Simulation summary

crystal, case, method, remark, result
O vacancy near the interface of nitrided SiO2 on 4H-SiC(11-20), "0.6 Å into the amorphous SiO2 from interface 1, at a site bonded to 2 Si", HSE, one site in one model; a metastable level; this method missed its lab check, "+1/0 CTL referenced to the VBM of amorphous SiO2 2.69 eV; EC − Et (+1/0, a-SiO2) 4.78 eV"
an O vacancy near the interface of SiO2 on the polar faces of Al0.25Ga0.75N, "4.7 Å into the amorphous SiO2 from interface 2, the N face, (000-1), of Al0.25Ga0.75N against SiO2, at a site bonded to 2 Si", HSE, one site in one model; a metastable level; its rebonding leaves an atom further out short of a bond; this method missed its lab check, "+1/0 CTL referenced to the VBM of amorphous SiO2 1.52 eV; EC − Et (+1/0, a-SiO2) 5.95 eV"
a Si vacancy near the interface of SiO2 on Si0.75Ge0.25(110) strained to Si, "8.7 Å into the Si0.75Ge0.25 from interface 1, at a site bonded to 3 Ge + 1 Si", HSE, one site in one model; this method missed its lab check, "-1/-2 CTL referenced to the VBM of amorphous SiO2 4.69 eV; EC − Et (-1/-2, a-SiO2) 2.78 eV"
C on Hf's site near the interface of amorphous HfO2 on amorphous SiO2, "0.1 Å into the amorphous SiO2 from interface 2, at a site bonded to 7 O", HSE, one site in one model; a metastable level; includes a wider rearrangement of the stack; not converged with the cell's size; this method missed its lab check, "-3/-4 CTL referenced to the VBM of amorphous SiO2 4.68 eV; EC − Et (-3/-4, a-SiO2) 2.80 eV"
O interstitial near the o-Hf0.5Zr0.5O2(100)/a-SiO2 interface, "0.2 Å into the orthorhombic Hf0.5Zr0.5O2 from interface 1, bonded to 1 Hf + 2 Zr at charge +1, bonded to 1 Hf + 2 Zr at charge -2", HSE, one site in one model; the defect moves or rebonds away from this site; this method missed its lab check, "0/-2 CTL referenced to the VBM of amorphous SiO2 2.59 eV; EC − Et (0/-2, a-SiO2) 4.89 eV"
interstitial H near the interface of SiO2 on relaxed Si0.25Ge0.75(001), "8.6 Å into the Si0.25Ge0.75 from interface 1, bonded to 1 Ge + 1 Si at charge +1, bonded to 1 Si at charge -1", HSE, one site in one model; a metastable level; this method missed its lab check, "0/-1 CTL referenced to the VBM of amorphous SiO2 4.47 eV; EC − Et (0/-1, a-SiO2) 3.00 eV"
near-interface Si vacancy in SiO2/Si(111), "4.9 Å into the Si from interface 1, at a site bonded to 4 Si", HSE, one site in one model; one charge is only metastable; a nearby site is lower; a lower state of another sort isn't counted; this method missed its lab check, "+1/0 CTL referenced to the VBM of amorphous SiO2 3.47 eV; EC − Et (+1/0, a-SiO2) 4.00 eV"
an O vacancy near the interface of amorphous SiO2 on monolayer MoS2, "3.2 Å into the amorphous SiO2 from interface 2, at a site bonded to 2 Si", HSE06+D3(BJ), one site in one model; one charge is only metastable; not converged with the cell's size; this method missed its lab check, "+2/0 CTL referenced to the VBM of amorphous SiO2 2.18 eV; EC − Et (+2/0, a-SiO2) 5.29 eV"